First-principles data

With PBEsol (partly with r2SCAN force constants) + T-matrix and Boltzmann transport, we obtain for Cu substituting for Ga (Cu_Ga) in alpha-Ga2O3 (neutral, 2 unpaired electrons, averaged over directions) (remark: the same calculation in r2SCAN missed its lab check; leaves out scattering by the defect's spin or reorientation) a defect concentration at which κ_latt(300 K) is 10% below its defect-free value of 8.4e+20 cm⁻³.